First-principles data

According to HSE06-D3(BJ)//r²SCAN+rVV10, the reaction [C7H5O2]* + MoO2Cl2 → Cl* + [C7H5O2]MoO2Cl at a full inhibitor layer of benzoic acid (bound by PhCOOH + OH* → C7H5O2* + H2O; 3.4 per nm²), less one molecule per cell, on amorphous SiO₂ film surface with an areal OH density of 4.1/nm² (1.45 nm² periodic slab model) (remark: not checked against measurements; a higher saddle may lie on the way; from a constrained structure, not a true saddle; one patch of a glass that a learned potential made; the slab has a lower form) has a saddle-point energy relative to the isolated reactants of 0.34 eV and a reaction barrier from the adsorbed state of 1.41 eV.
According to rev-vdW-DF2//r²SCAN+rVV10, the reaction LaCp3 → C15H14La* + H* (by C-H scission, on the surface's metal atoms; LaCp3 = tris(cyclopentadienyl)lanthanum) at a full inhibitor layer of aniline (bound by aniline → C6H6N* + ½ H2; 4.5 per nm²) on clean (100) surface of TiN (1.78 nm² periodic slab model) (remark: not checked against measurements; other bonds change too) has a saddle-point energy relative to the isolated reactants of 2.42 eV, a transition-state energy difference between the inhibited and uninhibited surfaces (inhibited − uninhibited, each at its best site) of 2.22 eV and a ΔE_rxn (separated reactants → adsorbed products) of 2.37 eV.
At the optB88-vdW//r²SCAN+rVV10 level, the reaction [C4H9S]* + SiH2(NEt2)2 → NEt2* + [C4H9S]SiH2(NEt2) (SiH2(NEt2)2 = bis(diethylamino)silane) at a full inhibitor layer of butanethiol (bound by BuSH → C4H9S* + ½ H2; 5.7 per nm²), less one molecule per cell, on clean Ru(0001) (1.57 nm² periodic slab model) (remark: not checked against measurements; from a constrained structure, not a true saddle) shows a saddle-point energy relative to the isolated reactants of 3.01 eV and a reaction barrier from the adsorbed state of 3.91 eV.
At the r²SCAN+rVV10 level, the reaction O-H* + HfCpCl3 → O-HfCl3* + CpH (HfCpCl3 = trichloro(cyclopentadienyl)hafnium) at a full inhibitor layer of butanethiol (bound by BuSH + OH* → C4H9S* + H2O; 3.3 per nm²) on amorphous HfO2 with 6.7 OH per nm² (1.19 nm² cell) (remark: not checked against measurements; an unconfirmed saddle; one patch of a glass that a learned potential made) shows a saddle-point energy relative to the isolated reactants of 0.87 eV, a reaction barrier from the adsorbed state of 2.19 eV and a transition-state energy difference between the inhibited and uninhibited surfaces (inhibited − uninhibited, each at its best site) of 2.11 eV.